Simulation summary

Crystal, System, Method, Remark, Result
"In2O3:Sc (Ia-3, [Sc] = 4.8×10²⁰ cm⁻³, 1.56% of In sites)", "neutral dopant in a periodic supercell, site coordinated by 6 O, undoped r2SCAN lattice parameters, site symmetry 2, without SOC", TASK on r2SCAN geometries, "not checked against measurements; another form is close in energy, and other methods may prefer it", "root-mean-square matrix element for electron scattering by dopants, multiplied by the cell volume, at wavevector transfer 0.54 Å⁻¹ and 0.99 eV from the band edge 76 eV Å³"
2H-WSe2 (P63/mmc) with 6.25% of the Se atoms replaced by S (2.0×10²¹ cm⁻³), "bulk layered structure, periodically repeated neutral impurities, r2SCAN+rVV10 lattice of the pure host, spin-orbit coupling not included", LAK on r2SCAN+rVV10 geometries, not checked against measurements, "root-mean-square matrix element for electron scattering by dopants, multiplied by the cell volume, at wavevector transfer 1.10 Å⁻¹ and 0.03 eV from the band edge 2 eV Å³"
"oxygen-doped cubic BN (space group F-43m), 6.25% N-site substitution, 5.3×10²¹ cm⁻³", "periodically repeated neutral dopants, lattice constants fixed at the undoped r2SCAN values, no SOC", DFT (r2SCAN), not checked against measurements, "root-mean-square matrix element for electron scattering by dopants, multiplied by the cell volume, at wavevector transfer 1.74 Å⁻¹ and 0.00 eV from the band edge 79 eV Å³"
"In2O3:Br (Ia-3, [Br] = 4.8×10²⁰ cm⁻³, 1.04% of O sites)", "periodically repeated neutral dopants, lattice constants fixed at the undoped r2SCAN values, no SOC", DFT (r2SCAN), not checked against measurements, "root-mean-square matrix element for electron scattering by dopants, multiplied by the cell volume, at wavevector transfer 0.54 Å⁻¹ and 0.99 eV from the band edge 25 eV Å³"